Calculated properties

r2SCAN run on Ca₃In₂As₄ [Pnnm, No. 58] finished: mean atomic volume = 25.9 Å³ per atom
HSE06 run on ZnBe3Se4 [I-42m] finished: calculated band-gap energy = 3.53 eV
r²SCAN+rVV10 run on Hf₃NbO [Pm3̄m, No. 221], (111)-oriented surface finished: γ_surf = 2.26 J m-2
r²SCAN+rVV10 run on Sn₂Ge₄Te₇ [R3̄m, No. 166] finished: shear modulus of elasticity = 13 GPa, modulus of elasticity = 36 GPa
r2SCAN run on LiCa2Ge3 [Pnnm] finished: shear modulus of elasticity = 36 GPa, modulus of elasticity = 87 GPa
r2SCAN run on MgHgSi₂As₄ [I4̄, No. 82], (110)-oriented surface (remark: on (110), with the saddle 0.52 eV below the gas) finished: r2SCAN NH₃(g) dissociative chemisorption barrier = 0.00 eV
r2SCAN run on V₃Cr₃Si₂ [R32, No. 155] finished: net spin moment = 0.00 μB/atom
r2SCAN run on NaRhBi [Pnma, No. 62], elements: metals finished: energy cost of the most favourable interchange of two atoms of different species = 1.91 eV
r2SCAN run on BaSrRuO₄ [I4mm, No. 107] finished: shear modulus of elasticity = 67 GPa, modulus of elasticity = 173 GPa
r2SCAN run on Heusler ScPd₂In finished: shear modulus of elasticity = 44 GPa, modulus of elasticity = 120 GPa
r²SCAN+rVV10 run on K₂ThO₃ [C2/c, No. 15] finished: E_f = -2.86 eV atom⁻¹
r2SCAN run on ZnGaAlSe₄ [I4̄, No. 82] finished: mean atomic volume = 24.2 Å³ per atom